Relaxed structures from a DFT study of the recoil ejection of H from the surface of initially bare W(110), then modified (added H: 1.2 per nm²)

They can include metastable forms, forms that only their symmetry keeps from distorting, and reference structures, such as a clean host or a free molecule. Many lattices were held, and may come from another functional. Learned potentials proposed many of the starting structures, and made any amorphous part.

A slab (1 H and 60 W atoms), relaxed in r2SCAN with the first 24 atoms held:
61
Lattice="10.4849 0 0 -3.8127 8.0879 0 0 0 24" pbc="T T F"
W 1.43 0.674 2
W 6.672 0.674 2
W -0.953 2.022 2
W 4.289 2.022 2
W 1.906 3.37 2
W 7.149 3.37 2
W -0.477 4.718 2
W 4.766 4.718 2
W -2.86 6.066 2
W 2.383 6.066 2
W 0 7.414 2
W 5.242 7.414 2
W 0 0 4.235
W 5.242 0 4.235
W 2.86 1.348 4.235
W 8.102 1.348 4.235
W 0.477 2.696 4.235
W 5.719 2.696 4.235
W -1.906 4.044 4.235
W 3.336 4.044 4.235
W 0.953 5.392 4.235
W 6.196 5.392 4.235
W -1.43 6.74 4.235
W 3.813 6.74 4.235
W 1.428 0.673 6.467
W 6.672 0.673 6.466
W -0.953 2.023 6.47
W 4.288 2.022 6.467
W 1.908 3.369 6.471
W 7.148 3.37 6.468
W -0.477 4.716 6.469
W 4.768 4.72 6.465
W -2.857 6.067 6.468
W 2.382 6.065 6.468
W 0 7.414 6.467
W 5.241 7.414 6.467
W 5.244 0.002 8.703
W 2.861 1.344 8.705
W 8.104 1.345 8.702
W 0.479 2.694 8.709
W 5.717 2.694 8.701
W 3.341 4.04 8.703
W 8.577 4.044 8.707
W 0.95 5.394 8.707
W 6.196 5.394 8.703
W -1.428 6.74 8.7
W 3.811 6.738 8.702
W 6.667 8.086 8.707
W 1.445 0.638 10.848
W 6.69 0.682 10.843
W 7.14 3.369 10.845
W 4.759 4.713 10.839
W -2.855 6.06 10.85
W 2.378 6.081 10.841
W -0.944 2.013 10.867
W 4.278 2.017 10.853
W 1.922 3.354 10.859
W -0.486 4.731 10.862
W 0.007 7.401 10.856
W 5.249 7.417 10.855
H 0.181 3.309 11.966
